formula; space group; functional; computed largest eigenvalue gap in the neighborhood of the Fermi level [eV]; computed HOMO-LUMO gap [eV]; largest atomic spin magnetic moment [μ_B]
monoclinic CoCNO2H5Cl2; No. 15; DFT-HSE06; 4.372; 4.372; 2.668